HSE06 gives Hf3TiV6Mo4 (Cm) (remark: doubtful: the reference from which the result counts may be unsound) a mixing enthalpy with respect to R3̄m Ti₂V₃Mo₂ and R3̄m Hf₂V₃Mo₂ of 13.58 meV per atom.